Relaxed structures from a DFT study of interstitial F at the As core of the perfect 60° dislocation in GaAs (F-43m)

They can include metastable forms and reference structures, such as a clean host or a free molecule. Learned potentials proposed many of the starting structures, and made any amorphous part.

The defect in the dipole's cell (As288FGa288, charge -1), relaxed in r2SCAN:
577
Lattice="18.9511 -19.7375 -0.8986 22.6495 19.7375 0.508 0 0 16.0337" pbc="T T T"
As 24.826 -0.433 -0.227
As 23.02 -3.711 0.013
Ga 18.34 -2.882 0
Ga 25.324 -2.87 0.015
Ga 23.188 -6.176 0.14
As 16.105 -3.758 0.088
As 20.638 -16.864 0.209
Ga 23.021 -16.037 0.192
As 23.197 -13.567 0.232
Ga 25.568 -12.777 0.238
As 25.617 -10.28 0.228
Ga 20.937 -9.457 0.219
As 20.881 -6.996 0.162
As 27.961 -6.917 0.206
Ga 16.275 -6.195 0.222
As 30.339 -3.432 0.189
Ga 16.124 -16.037 0.267
As 16.281 -13.583 0.325
Ga 18.588 -12.744 0.263
As 18.631 -10.289 0.265
Ga 27.964 -9.439 0.26
Ga 30.303 -5.991 0.271
Ga 14.076 -9.481 0.383
As 14.018 -7.061 0.387
Ga 11.647 -3.013 0.415
As 11.148 -0.639 0.376
As 11.792 -10.291 0.51
Ga 32.876 -2.738 0.494
Ga 9.48 -6.369 0.619
As 7.167 -7.051 0.723
As 9.475 -3.989 0.743
As 40.422 -0.439 0.663
As 33.501 -0.317 0.738
Ga 35.912 0.445 0.693
As 36.461 2.867 0.837
Ga 5.168 -2.864 0.873
Ga 1.193 0.439 1.046
Ga 11.257 3.502 1.044
Ga 32.14 3.971 1.007
Ga 34.45 7.043 0.959
As 5.69 -0.453 1.066
Ga 8.111 0.3 1.068
As 29.905 3.111 1.143
As 32.136 6.359 1.059
As 8.751 2.696 1.168
Ga 27.565 7.076 1.24
Ga 29.819 10.281 1.163
As 11.335 6.042 1.258
Ga 13.665 6.925 1.331
As 13.666 9.45 1.27
As 27.527 9.495 1.256
Ga 16.005 10.273 1.346
Ga 25.333 13.586 1.339
Ga 25.448 3.743 1.413
As 18.412 6.151 1.407
As 25.318 6.188 1.352
Ga 20.713 6.981 1.402
As 20.673 9.443 1.375
Ga 22.976 10.28 1.35
As 23.03 12.736 1.379
As 16.068 12.762 1.353
Ga 18.426 13.557 1.396
As 25.501 16.035 1.418
As 16.287 2.834 1.493
As 23.216 2.86 1.506
Ga 18.575 3.685 1.506
As 18.621 16.021 1.458
Ga 20.995 16.862 1.465
As 14.465 -0.555 1.581
Ga 16.689 0.385 1.675
Ga 23.622 0.421 1.734
As 21.369 -0.443 1.753
As 28.276 -0.357 1.774
As 19.525 -3.72 2.026
Ga 21.799 -2.884 1.987
As 26.606 -3.655 2.064
Ga 14.942 -2.934 2.081
Ga 28.951 -2.77 2.121
Ga 30.269 0.905 2.066
Ga 19.534 -16.025 2.221
Ga 22.049 -12.741 2.235
As 22.101 -10.273 2.226
Ga 24.434 -9.459 2.22
As 17.427 -7.016 2.226
As 24.395 -6.98 2.16
Ga 19.705 -6.174 2.158
Ga 26.72 -6.136 2.185
As 17.197 -16.886 2.258
As 19.715 -13.567 2.26
Ga 15.187 -12.73 2.343
As 29.12 -10.314 2.292
Ga 17.491 -9.461 2.274
As 31.478 -6.887 2.306
As 15.206 -10.297 2.372
Ga 12.877 -6.266 2.409
As 12.757 -3.856 2.394
Ga 10.645 -9.522 2.537
Ga 33.854 -6.123 2.452
As 34.014 -3.637 2.504
As 10.619 -7.125 2.595
Ga 36.45 -2.864 2.568
As 36.967 -0.433 2.686
Ga 39.349 0.419 2.676
Ga 6.079 -6.208 2.753
Ga 8.468 -3.103 2.794
Ga 32.571 0.731 2.785
As 6.162 -3.78 2.852
Ga 35.464 3.789 2.86
As 35.545 6.21 2.941
As 2.265 -0.419 3.044
As 33.173 3.086 2.979
As 9.053 -0.74 3.092
Ga 4.646 0.432 3.074
As 5.183 2.86 3.108
Ga 31.001 7.117 3.087
As 30.97 9.517 3.144
As 12.649 2.723 3.248
Ga 7.631 3.6 3.154
Ga 28.763 3.905 3.165
As 7.769 6.099 3.154
As 28.722 6.312 3.226
Ga 10.153 6.891 3.235
As 24.117 9.456 3.347
Ga 12.491 10.314 3.254
Ga 26.398 10.306 3.277
As 26.43 12.74 3.326
Ga 13.147 0.284 3.435
As 26.601 2.915 3.423
Ga 14.964 3.614 3.434
As 14.889 6.112 3.355
As 21.888 6.159 3.412
Ga 17.209 6.959 3.398
Ga 24.164 7.007 3.361
As 17.182 9.44 3.359
Ga 19.509 10.261 3.379
As 19.573 12.727 3.397
Ga 21.902 13.562 3.393
Ga 24.433 16.887 3.439
As 19.781 2.855 3.533
Ga 22.049 3.703 3.499
As 22.097 16.02 3.459
As 17.908 -0.449 3.729
Ga 20.166 0.408 3.719
Ga 27.045 0.499 3.725
As 24.826 -0.432 3.782
As 23.02 -3.711 4.022
Ga 18.343 -2.881 4.01
Ga 25.323 -2.869 4.023
Ga 23.187 -6.175 4.148
As 16.108 -3.758 4.101
As 20.636 -16.864 4.219
Ga 23.017 -16.031 4.216
As 23.196 -13.563 4.241
As 25.614 -10.281 4.236
Ga 20.936 -9.456 4.227
As 20.88 -6.995 4.17
As 27.961 -6.919 4.214
Ga 16.275 -6.196 4.232
As 30.338 -3.435 4.197
Ga 16.121 -16.037 4.274
As 16.28 -13.583 4.333
Ga 25.567 -12.776 4.251
Ga 18.586 -12.743 4.271
As 18.63 -10.287 4.273
Ga 27.959 -9.44 4.276
Ga 30.302 -5.994 4.279
Ga 14.076 -9.48 4.392
As 14.018 -7.06 4.396
Ga 11.654 -3.021 4.42
As 11.148 -0.65 4.384
As 11.792 -10.29 4.517
Ga 32.875 -2.739 4.502
Ga 9.482 -6.374 4.629
As 7.167 -7.051 4.732
As 40.422 -0.44 4.671
As 33.5 -0.318 4.746
Ga 35.911 0.444 4.701
As 9.48 -3.994 4.754
As 36.459 2.867 4.845
Ga 5.174 -2.858 4.882
Ga 32.141 3.971 5.015
Ga 34.45 7.043 4.967
As 5.712 -0.444 5.077
Ga 8.146 0.327 5.071
Ga 1.195 0.438 5.054
As 8.831 2.737 5.147
As 32.136 6.359 5.067
As 29.905 3.112 5.151
Ga 27.566 7.076 5.248
Ga 29.819 10.28 5.171
Ga 11.396 3.431 5.252
As 11.324 5.993 5.256
Ga 13.656 6.915 5.33
As 13.661 9.441 5.281
As 27.527 9.495 5.265
Ga 25.335 13.588 5.347
Ga 25.45 3.743 5.423
As 18.411 6.149 5.416
As 25.319 6.188 5.361
Ga 20.714 6.98 5.412
As 20.672 9.442 5.383
Ga 16.003 10.267 5.355
Ga 22.976 10.28 5.359
As 23.03 12.736 5.388
As 16.065 12.758 5.361
Ga 18.424 13.554 5.404
As 25.505 16.038 5.426
As 16.257 2.831 5.478
As 23.218 2.86 5.518
Ga 18.556 3.682 5.506
As 18.62 16.019 5.466
Ga 20.995 16.861 5.473
As 14.447 -0.543 5.56
Ga 16.676 0.385 5.683
Ga 23.623 0.421 5.744
As 21.37 -0.443 5.765
As 28.277 -0.357 5.781
As 19.525 -3.719 6.036
Ga 21.8 -2.884 5.997
As 26.607 -3.654 6.071
Ga 14.937 -2.923 6.084
Ga 28.951 -2.77 6.129
Ga 30.27 0.905 6.075
Ga 19.528 -16.025 6.227
Ga 22.048 -12.737 6.245
As 22.099 -10.271 6.234
Ga 24.432 -9.459 6.23
As 17.427 -7.015 6.237
As 24.395 -6.98 6.168
Ga 19.706 -6.174 6.167
Ga 26.719 -6.134 6.191
As 17.193 -16.886 6.265
As 19.715 -13.567 6.267
As 29.122 -10.322 6.298
Ga 17.491 -9.461 6.283
As 31.478 -6.889 6.314
Ga 15.187 -12.73 6.351
As 15.206 -10.297 6.381
Ga 12.878 -6.265 6.419
As 12.756 -3.855 6.406
Ga 10.647 -9.524 6.546
Ga 33.854 -6.125 6.46
As 34.014 -3.638 6.512
As 10.622 -7.128 6.605
Ga 36.45 -2.864 6.576
As 36.966 -0.434 6.693
Ga 39.348 0.419 6.683
Ga 6.079 -6.208 6.761
Ga 8.468 -3.098 6.797
Ga 32.571 0.732 6.794
As 6.163 -3.778 6.861
Ga 35.464 3.789 6.869
As 33.173 3.087 6.988
As 35.544 6.211 6.95
As 9.053 -0.732 7.1
As 2.27 -0.418 7.051
Ga 4.652 0.433 7.079
As 5.204 2.86 7.111
Ga 7.664 3.608 7.143
Ga 31.001 7.116 7.095
Ga 28.765 3.905 7.174
As 7.767 6.104 7.166
As 28.723 6.312 7.235
Ga 10.15 6.878 7.235
As 30.971 9.516 7.153
As 12.671 2.703 7.333
Ga 12.49 10.314 7.264
Ga 26.398 10.306 7.285
As 26.43 12.74 7.334
Ga 13.158 0.237 7.45
As 26.604 2.914 7.431
Ga 14.991 3.626 7.442
As 14.883 6.117 7.362
As 21.889 6.158 7.42
Ga 17.208 6.961 7.405
Ga 24.165 7.006 7.369
As 17.182 9.441 7.369
As 24.117 9.455 7.355
Ga 19.51 10.26 7.388
As 19.573 12.727 7.405
Ga 21.902 13.562 7.401
Ga 24.434 16.887 7.446
As 19.768 2.855 7.536
Ga 22.04 3.702 7.504
As 22.098 16.02 7.467
As 17.902 -0.448 7.735
Ga 20.16 0.408 7.726
Ga 27.047 0.498 7.734
As 24.828 -0.433 7.79
As 23.022 -3.712 8.03
Ga 18.34 -2.881 8.018
Ga 25.325 -2.87 8.032
As 16.103 -3.752 8.107
As 20.634 -16.863 8.219
Ga 23.013 -16.03 8.212
As 23.196 -13.562 8.248
As 25.614 -10.279 8.244
Ga 20.937 -9.457 8.238
As 20.881 -6.996 8.179
As 27.96 -6.914 8.218
Ga 16.274 -6.192 8.24
Ga 23.188 -6.176 8.157
As 30.339 -3.433 8.205
Ga 16.121 -16.037 8.283
As 16.28 -13.583 8.341
Ga 25.568 -12.775 8.27
Ga 18.586 -12.744 8.279
As 18.631 -10.289 8.281
Ga 27.957 -9.433 8.279
Ga 30.303 -5.991 8.286
Ga 14.077 -9.481 8.401
As 14.019 -7.061 8.405
Ga 11.65 -3.021 8.432
As 11.143 -0.648 8.401
As 11.792 -10.291 8.527
Ga 32.876 -2.738 8.51
Ga 9.481 -6.374 8.635
As 7.167 -7.052 8.74
As 40.421 -0.439 8.677
Ga 35.911 0.445 8.709
As 9.476 -3.995 8.758
As 33.501 -0.317 8.754
Ga 5.174 -2.858 8.891
As 36.46 2.867 8.853
Ga 32.141 3.971 9.024
Ga 34.45 7.043 8.977
As 5.711 -0.444 9.085
Ga 8.143 0.328 9.085
Ga 1.193 0.438 9.059
As 32.136 6.359 9.076
As 8.824 2.739 9.153
As 29.906 3.112 9.161
Ga 29.819 10.28 9.179
Ga 11.381 3.436 9.325
As 11.322 5.997 9.258
Ga 13.656 6.917 9.343
Ga 27.566 7.075 9.256
As 13.661 9.443 9.29
As 27.527 9.494 9.273
Ga 25.45 3.743 9.429
As 18.413 6.15 9.422
As 25.318 6.187 9.369
Ga 20.716 6.98 9.418
As 20.673 9.442 9.392
Ga 16.004 10.268 9.365
Ga 22.976 10.28 9.367
As 23.031 12.736 9.395
As 16.065 12.758 9.369
Ga 18.425 13.555 9.412
Ga 25.335 13.588 9.355
As 25.505 16.038 9.435
As 16.249 2.835 9.497
As 23.217 2.859 9.521
Ga 18.552 3.682 9.515
As 18.62 16.019 9.473
Ga 20.995 16.861 9.481
As 14.442 -0.537 9.585
Ga 16.673 0.386 9.691
As 21.37 -0.444 9.769
As 28.277 -0.357 9.79
Ga 23.623 0.42 9.751
As 19.526 -3.721 10.042
Ga 21.8 -2.885 10.004
As 26.607 -3.655 10.08
Ga 14.934 -2.923 10.094
Ga 28.952 -2.77 10.138
Ga 30.27 0.905 10.084
Ga 19.534 -16.026 10.235
As 22.102 -10.273 10.243
Ga 24.434 -9.458 10.24
As 17.429 -7.019 10.241
As 24.395 -6.98 10.176
Ga 19.707 -6.175 10.175
Ga 26.72 -6.135 10.201
As 17.197 -16.886 10.273
As 19.715 -13.567 10.275
Ga 22.048 -12.741 10.255
As 29.118 -10.298 10.3
Ga 17.492 -9.463 10.29
As 31.479 -6.882 10.322
Ga 15.188 -12.731 10.361
As 15.206 -10.297 10.39
Ga 12.878 -6.266 10.427
As 12.755 -3.855 10.415
Ga 33.856 -6.121 10.469
As 34.015 -3.635 10.52
Ga 10.646 -9.522 10.554
As 10.62 -7.125 10.614
Ga 36.451 -2.863 10.584
As 36.967 -0.432 10.701
Ga 39.35 0.419 10.691
Ga 6.078 -6.21 10.769
Ga 8.466 -3.106 10.804
Ga 32.572 0.732 10.803
As 6.16 -3.781 10.869
Ga 35.465 3.789 10.878
As 33.174 3.087 10.997
As 35.545 6.21 10.959
As 9.045 -0.745 11.108
As 2.263 -0.419 11.057
Ga 4.642 0.433 11.083
As 5.176 2.861 11.111
Ga 7.621 3.599 11.137
Ga 31.001 7.117 11.104
Ga 28.763 3.905 11.182
As 7.772 6.102 11.176
As 28.722 6.312 11.243
Ga 10.154 6.914 11.227
As 30.97 9.517 11.161
Ga 12.492 10.322 11.272
Ga 26.397 10.305 11.294
As 26.428 12.739 11.343
As 12.624 2.732 11.418
As 26.601 2.914 11.439
As 14.893 6.119 11.367
As 21.887 6.159 11.429
Ga 17.213 6.961 11.411
Ga 24.164 7.006 11.377
As 17.184 9.443 11.378
As 24.116 9.455 11.363
Ga 19.511 10.262 11.396
As 19.574 12.728 11.414
Ga 21.902 13.563 11.409
Ga 13.132 0.272 11.458
As 19.777 2.854 11.537
Ga 14.957 3.623 11.456
Ga 22.046 3.702 11.508
As 22.097 16.02 11.475
Ga 24.432 16.887 11.453
As 17.905 -0.45 11.74
Ga 20.162 0.407 11.732
Ga 27.046 0.498 11.742
As 24.827 -0.433 11.798
As 23.021 -3.711 12.039
Ga 18.341 -2.883 12.024
Ga 25.325 -2.87 12.041
As 16.108 -3.764 12.108
As 20.636 -16.864 12.23
Ga 23.019 -16.037 12.237
Ga 20.937 -9.458 12.245
As 20.882 -6.996 12.187
As 27.961 -6.915 12.228
Ga 16.276 -6.2 12.245
Ga 23.188 -6.176 12.166
As 30.339 -3.432 12.214
Ga 16.124 -16.037 12.292
As 16.281 -13.584 12.35
As 23.196 -13.567 12.256
Ga 25.566 -12.775 12.276
Ga 18.588 -12.745 12.289
As 18.631 -10.289 12.29
As 25.617 -10.279 12.252
Ga 27.963 -9.435 12.299
Ga 30.303 -5.99 12.297
Ga 14.076 -9.481 12.409
As 14.019 -7.061 12.414
Ga 11.649 -3.019 12.439
As 11.132 -0.651 12.414
As 11.791 -10.29 12.535
Ga 32.876 -2.738 12.519
Ga 9.48 -6.372 12.645
As 7.166 -7.052 12.749
As 40.422 -0.438 12.686
Ga 35.913 0.445 12.718
As 9.475 -3.992 12.77
As 33.502 -0.317 12.763
Ga 5.166 -2.864 12.899
As 36.462 2.867 12.862
Ga 32.141 3.971 13.033
Ga 34.45 7.043 12.985
As 5.683 -0.453 13.093
Ga 8.097 0.312 13.073
Ga 1.193 0.439 13.07
As 8.759 2.696 13.112
As 32.136 6.359 13.085
As 29.905 3.111 13.169
As 11.353 6.075 13.224
Ga 29.818 10.28 13.188
Ga 13.673 6.949 13.336
Ga 27.565 7.075 13.265
As 13.673 9.466 13.299
As 27.526 9.494 13.282
Ga 25.448 3.743 13.438
As 18.41 6.149 13.433
As 25.318 6.188 13.378
Ga 20.712 6.98 13.428
As 20.672 9.442 13.4
Ga 16.011 10.282 13.373
Ga 22.975 10.279 13.375
As 23.029 12.735 13.404
As 16.071 12.768 13.378
Ga 18.429 13.56 13.421
Ga 25.333 13.585 13.364
As 25.5 16.035 13.443
As 16.275 2.831 13.487
As 23.215 2.859 13.53
Ga 11.276 3.53 13.49
Ga 18.566 3.681 13.514
As 18.623 16.023 13.482
Ga 20.996 16.863 13.489
As 14.455 -0.564 13.569
Ga 16.676 0.381 13.695
As 21.369 -0.443 13.778
As 28.276 -0.356 13.799
Ga 23.622 0.42 13.759
Ga 21.799 -2.884 14.013
As 19.525 -3.72 14.051
As 26.607 -3.655 14.089
Ga 14.941 -2.938 14.093
Ga 28.951 -2.77 14.147
Ga 30.27 0.905 14.092
Ga 19.535 -16.027 14.245
Ga 24.435 -9.46 14.247
As 24.396 -6.981 14.186
Ga 19.706 -6.174 14.183
Ga 26.721 -6.136 14.211
As 17.198 -16.886 14.283
As 19.717 -13.568 14.285
Ga 22.051 -12.741 14.262
As 22.102 -10.273 14.251
As 29.122 -10.317 14.314
Ga 17.492 -9.462 14.299
As 17.428 -7.017 14.252
As 31.481 -6.881 14.331
Ga 15.188 -12.731 14.369
As 15.207 -10.298 14.398
Ga 12.876 -6.264 14.435
As 12.755 -3.855 14.423
Ga 33.856 -6.119 14.478
As 34.016 -3.634 14.53
Ga 10.645 -9.522 14.563
As 10.619 -7.126 14.622
Ga 36.452 -2.862 14.594
As 36.968 -0.432 14.711
Ga 39.351 0.419 14.701
Ga 6.079 -6.207 14.777
Ga 8.468 -3.089 14.816
Ga 32.572 0.732 14.811
As 6.164 -3.778 14.877
Ga 35.465 3.789 14.886
As 33.174 3.086 15.005
As 35.545 6.21 14.967
As 9.049 -0.723 15.109
As 2.261 -0.42 15.068
Ga 4.635 0.445 15.096
As 5.203 2.857 15.127
Ga 31 7.116 15.112
Ga 7.7 3.603 15.15
Ga 28.763 3.905 15.19
F 10.317 4.101 15.187
As 7.771 6.107 15.177
Ga 10.166 6.864 15.237
As 30.97 9.516 15.17
As 28.722 6.312 15.251
Ga 12.483 10.323 15.281
Ga 26.397 10.306 15.302
As 12.807 2.634 15.352
As 26.601 2.914 15.448
As 14.883 6.115 15.376
As 21.887 6.159 15.437
Ga 17.202 6.962 15.422
Ga 24.164 7.007 15.386
As 17.184 9.444 15.385
As 24.117 9.456 15.372
Ga 19.51 10.262 15.405
As 19.574 12.729 15.422
As 26.43 12.741 15.351
Ga 21.902 13.563 15.419
Ga 13.208 0.199 15.489
Ga 15.051 3.619 15.474
Ga 22.043 3.702 15.52
As 22.096 16.02 15.484
Ga 24.431 16.887 15.463
As 19.774 2.856 15.551
As 17.906 -0.45 15.748
Ga 20.162 0.409 15.741
Ga 27.045 0.498 15.75
